PBEsol gives CsSbP2O8 (P-3, No. 147) a lowest optical phonon frequency at Γ (imaginary shown as negative) of 53.25 1/cm, an orientationally averaged electronic relative permittivity εr,∞ of 2.826, a polarization-averaged long-wavelength refractive index of 1.681 and an optical anisotropy Δn (ne − no) of 0.003.

PET-OMAD-S (machine-learned potential) gives Na4AsBr (I4/mmm, No. 139) (-3% biaxial strain in the (001) plane, other dimensions held) a lowest optical phonon frequency at Γ (imaginary shown as negative) of 22.47 1/cm.

SevenNet-0 (machine-learned potential) gives MgAlCH (P4/mmm) (-0.75% uniaxial strain along [110]) (remark: doubtful: it relaxed to a cell whose proportions differ from the given one's by over 8%) a lowest optical phonon frequency at Γ (imaginary shown as negative) of 181.7 1/cm.

PBEsol+D3(BJ) gives Cd2AsCl (P3m1) (remark: doubtful: it relaxed to a cell whose proportions differ from the given one's by over 8%) a lowest optical phonon frequency at Γ (imaginary shown as negative) of 23.52 1/cm.